* Cu in Fm3̄m, [111] tensile deformation with full transverse and shear relaxation: r²SCAN (remark: past the first instability in r2SCAN) true stress in tension at 22.5% strain 24.1 GPa, true stress in tension at 25% strain 23.8 GPa, true stress in tension at 27.5% strain 23.4 GPa